According to DFT (LDA), a 6-layer stack of WS2 in AbA BcB CaC BcB AbA BcB stacking (sites lettered from the bottom, anions in capitals) (remark: not checked against measurements) has an electrostatic potential offset of layer 2 relative to layer 1 (averaged over each layer's atoms, layers labelled from the bottom) of -67.1 mV, an electrostatic potential offset of layer 3 relative to layer 2 (averaged over each layer's atoms, layers labelled from the bottom) of -77.8 mV, an electrostatic potential offset of layer 4 relative to layer 3 (averaged over each layer's atoms, layers labelled from the bottom) of 77.3 mV, an electrostatic potential offset of layer 5 relative to layer 4 (averaged over each layer's atoms, layers labelled from the bottom) of 78.3 mV and an electrostatic potential offset of layer 6 relative to layer 5 (averaged over each layer's atoms, layers labelled from the bottom) of -90.7 mV.

At the rev-vdW-DF2 with spin-orbit coupling level, a 5-layer stack of MoSe2 in AbA BcB AbA CaC AbA stacking (sites lettered from the bottom, anions in capitals) (remark: not checked against measurements) shows an electrostatic potential offset of layer 2 relative to layer 1 (averaged over each layer's atoms, layers labelled from the bottom) of -40.9 mV, an electrostatic potential offset of layer 3 relative to layer 2 (averaged over each layer's atoms, layers labelled from the bottom) of 52.1 mV, an electrostatic potential offset of layer 4 relative to layer 3 (averaged over each layer's atoms, layers labelled from the bottom) of 52.7 mV and an electrostatic potential offset of layer 5 relative to layer 4 (averaged over each layer's atoms, layers labelled from the bottom) of -61.2 mV.

According to r2SCAN+rVV10, a 4-layer stack of MoSi2N4 in AbBcBbA CaAbAaC AbBcBbA BcCaCcB stacking (sites lettered from the bottom, anions in capitals) (remark: not checked against measurements) has an electrostatic potential offset of layer 2 relative to layer 1 (averaged over each layer's atoms, layers labelled from the bottom) of -122.9 mV, an electron transfer into layer 2 from the underlying layer 1 of 2.65 ×10¹² cm⁻², an electrostatic potential offset of layer 3 relative to layer 2 (averaged over each layer's atoms, layers labelled from the bottom) of 128.8 mV, an electron transfer into layer 3 from the underlying layer 2 of -2.67 ×10¹² cm⁻², an electrostatic potential offset of layer 4 relative to layer 3 (averaged over each layer's atoms, layers labelled from the bottom) of 126.1 mV and an electron transfer into layer 4 from the underlying layer 3 of -2.65 ×10¹² cm⁻².

At the r2SCAN+rVV10 level, a 4-layer GaS slab in the AbbA/BccB/CbbC/BaaB stacking order (sites lettered from the bottom, anions in capitals) (remark: not checked against measurements) shows an electrostatic potential offset of layer 2 relative to layer 1 (averaged over each layer's atoms, layers labelled from the bottom) of -4.0 mV, an electron transfer into layer 2 from the underlying layer 1 of 0.49 ×10¹² cm⁻², an electrostatic potential offset of layer 3 relative to layer 2 (averaged over each layer's atoms, layers labelled from the bottom) of 0.3 mV, an electron transfer into layer 3 from the underlying layer 2 of -0.01 ×10¹² cm⁻², an electrostatic potential offset of layer 4 relative to layer 3 (averaged over each layer's atoms, layers labelled from the bottom) of -17.2 mV and an electron transfer into layer 4 from the underlying layer 3 of 0.55 ×10¹² cm⁻².